Calculated properties

| Compound | System | Theory | Remark | net Ni deposition per ALD cycle at 100 °C [atoms/nm²] | net Ni deposition per ALD cycle at 400 °C [atoms/nm²] |
|---|---|---|---|---|---|
| thermal (plasma-free) ALD of Ni on Ni(111), Ni(CH2CHCH2)2 + N2O chemistry | doses: 10 Pa for 2 s then 100 Pa for 10 s, with 5 s purges | a mean-field microkinetic model on RPBE//rev-vdW-DF2 (worse than guessing on published processes) | this model missed its lab check; the model has no sink for the precursor's carbon, so any that stays limits growth; no growth of Ni; that may be false, as this functional puts deposition too far uphill | 0.00 | 0.039 |